{"formula": "gas-phase protolysis Ru(acac)2(CO)2 + H2O2 → Ru(acac)(OOH)(CO)2 + Hacac", "case": "Hacac: acetylacetone (enol), acac: acetylacetonate", "xc": "ωB97X-D3(BJ)", "d(Ru-O) for the reacting bond of reactant 1 [Å]": 2.05, "Ru-O Mayer BO (reacting bond, reactant 1)": 0.96, "Hirshfeld atomic charge on ruthenium in reactant 1 [e]": 0.45, "H–O bond length (reacting bond, second reactant) [Å]": 0.97, "MBO of the reacting H–O bond in reactant 2": 0.98}
{"formula": "gas-phase conversion of Ru(CH₃O)F₄ to Ru(CH₃O)₂F₃ via protonolysis by CH₃OH with release of HF", "xc": "ωB97X-D3(BJ)", "remark": "a ground state's spin is unsure", "new Ru–O bond length in the first product [Å]": 1.79, "Mayer bond order of the first product's new ruthenium–oxygen bond": 1.09, "q_Ru (Hirshfeld, product 1) [e]": 0.87}